Computed values

Crystal; Symmetry; Case; Theory; Result
Al3GaSb2As2; Fmm2; +1.6% biaxial strain in the (001) plane; PBE; "harmonic mean of the directional hole effective masses 0.116 m₀; strain energy 3.679 meV per atom; average of the two in-plane principal stresses (tension taken as positive) 1.372 GPa"
rhombohedral Ga5P4As; #160; -; BLYP; harmonic mean of the directional hole effective masses 0.201 m₀